Computed values

formula & symmetry & case & functional & remark & result \\
\hline
ThCoGe$_2$ & Cmcm & (1 3 1) surface plane & r2SCAN meta-GGA & on (131), nearest to Co and Th & final-state energy for CH$_4$ dissociation onto adjacent sites (r2SCAN) 0.79 eV \\
Mn3GeAs2 & P63/mmc & (10-11) surface & r2SCAN meta-GGA & - & γ$_{surf}$ 1.14 J/m^2 \\